| Formula | Space group | Method | Remark | Result |
|---|---|---|---|---|
| AmB2O4Cl | P-1 | r2SCAN | - | formation energy -2.73 eV/atom |
| orthorhombic ErAcO₃ | Pnma, no. 62 | r2SCAN | - | distance to the next valence band 0.00 eV |
| orthorhombic IrAsSe | Pca2₁, no. 29 | r2SCAN | - | elastic constant (C11) 359 GPa; elastic constant (C12) 70.4 GPa; elastic constant (C13) 71.6 GPa; elastic constant (C22) 352 GPa; elastic constant (C23) 69.9 GPa; elastic constant (C33) 362 GPa |
| monoclinic Pr₃OsI₃ | P2₁/m, no. 11 | r2SCAN+rVV10 | 4f levels left out | gap slope with pressure -94.7 meV/GPa; theoretical gap slope with log volume 2.57 eV; theoretical least direct gap slope with log volume 0.33 eV; hydrostatic bulk modulus 27.1 GPa |